We ran r2SCAN+U on the (110) surface of KNiPO4·H2O (Pmn21) (ending in H over O and O) and found that its calculated E_g,surf is 3.44 eV.

We ran r2SCAN on a neutral Ge monovacancy in Ni4Ge3Si (P2_1/m) (Wyckoff 2e, x = 0.31, y = 0.25, z = 0.96, germanium-rich growth conditions) and found that its formation energy of the unrelaxed defect is 1.80 eV and its ΔM_tot is 0.0 μ_B.

We ran r2SCAN on the Rb–Ti antisite pair in rubidium hexafluorotitanate (P6_3mc) (charge: 0) (remark: ends as another defect, in which an exchanged atom lies far from the site that it was given) and found that its site-exchange energy for two neighboring atoms is 3.97 eV.

We ran r2SCAN with HSE06 band edges on osmium sesquisilicide (Pbcn) and found that its p-type doping limit above the VBM is 0.24 eV and its n-type doping limit below the CBM is 0.07 eV.